First-principles data

Crystal & Case & Functional & Remark & Most stable defect charge state at the valence-band edge of 4H-SiC [e] & Stable charge state for E$_{F}$ at the 4H-SiC conduction band minimum [e] \\
\hline
interstitial C near the interface of SiO2 on 4H-SiC(11-20) & 0.9 Å into the 4H-SiC from interface 1, bonded to 1 C + 2 Si at charge +2, bonded to 1 C + 3 Si at charge -2 & HISS & one site in one model; shallow levels aren't counted; a lower state of another sort isn't counted; the defect moves or rebonds away from this site & 2 & 0.00 \\